DFT results

At the r²SCAN level, UYO4 (space group I41/amd) (remark: doubtful) shows a D(E) averaged from about 0.4 eV below to about 0.4 eV above EF of 0.452 states/eV per atom and a spin polarization P close to the Fermi level of 94.81 %.